Computed values

Q: What does r2SCAN give for Sn6AgAu2Pd3 (C2/m)?
A: The formation energy is -0.29 eV atom⁻¹.

Task: estimate the WC result for BaSiS3 (C2/m) (remark: doubtful: it includes the strain energy of another functional's geometry).
Answer: formation energy -1.36 eV atom⁻¹

Task: estimate the r2SCAN+D3(BJ)-ATM result for TaZrBa2O6 (Fm-3m).
Answer: formation energy -3.42 eV atom⁻¹

Task: estimate the r2SCAN+rVV10 result for Hf3SiO8 (Immm) (remark: doubtful: it includes the strain energy of another functional's geometry).
Answer: formation energy -3.59 eV atom⁻¹

Q: What does PET-OMat-S (machine-learned potential) give for PtPd3Ni4 (I4/mmm)?
A: The formation energy is -0.01 eV atom⁻¹.

Q: What does LDA give for Zr3Co2Cu3 (P-62m) (remark: doubtful: it includes the strain energy of another functional's geometry)?
A: The formation energy is -0.22 eV atom⁻¹.

Task: estimate the OFR2 result for Pd8VTi2 (C2/m) (remark: doubtful: it includes the strain energy of another functional's geometry).
Answer: formation energy -0.47 eV atom⁻¹

Q: What does r2SCAN give for Pb8HgZnSe8Te2 (Amm2)?
A: The formation energy is -0.52 eV atom⁻¹.

Q: What does r2SCAN give for Bi2Ru6Ti4SbAs (Cm)?
A: The formation energy is -0.42 eV atom⁻¹.

Q: What does r2SCAN give for Si6CSn4Ge (P1)?
A: The formation energy is 0.27 eV atom⁻¹.

Task: estimate the PBEsol result for Co3Ni3In2 (Fmmm).
Answer: formation energy 0.10 eV atom⁻¹

Task: estimate the optB88-vdW result for a freestanding sheet of Al3B5N5P3 (Cm) (1L) (remark: doubtful: it includes the strain energy of another functional's geometry).
Answer: formation energy -0.75 eV atom⁻¹

Q: What does PET-MAD-S 1.6+D3(BJ) (machine-learned potential) give for Zn2HgIn3P3S3 (Cm)?
A: The formation energy is -0.55 eV atom⁻¹.

Task: estimate the PET-OMat-S (machine-learned potential) result for Co4RhIr3 (R3m).
Answer: formation energy 0.07 eV atom⁻¹

Q: What does rev-vdW-DF2 give for Sn4Pd2Ir (R-3m) (remark: doubtful: it includes the strain energy of another functional's geometry)?
A: The formation energy is -0.19 eV atom⁻¹.

Q: What does MS1 give for Bi4S5Se (C2/m) (remark: doubtful: it includes the strain energy of another functional's geometry)?
A: The formation energy is -0.23 eV atom⁻¹.

Q: What does r2SCAN give for MgCdHgS3 (Imm2)?
A: The formation energy is -0.90 eV atom⁻¹.

Q: What does LDA give for Ag3Pd3Ca2SrBa3 (C2) (remark: doubtful: it includes the strain energy of another functional's geometry)?
A: The formation energy is -0.38 eV atom⁻¹.

Q: What does HSE06+D3(BJ) give for RhAgCuI6 (R3) (remark: doubtful: it includes the strain energy of another functional's geometry)?
A: The formation energy is -0.56 eV atom⁻¹.

Q: What does r2SCAN give for Zr2Hf3N4 (C2/m)?
A: The formation energy is -1.73 eV atom⁻¹.

Q: What does PBEsol give for Fe2Ti5Zr6HfSe4 (Cm)?
A: The formation energy is -0.70 eV atom⁻¹.

Task: estimate the r2SCAN result for ZrGeO4 (I41/amd).
Answer: formation energy -2.78 eV atom⁻¹

Task: estimate the PBEsol result for InNiY (P-62m).
Answer: formation energy -0.55 eV atom⁻¹

Q: What does r2SCAN give for BaCaZnP2 (Cmc21)?
A: The formation energy is -1.16 eV atom⁻¹.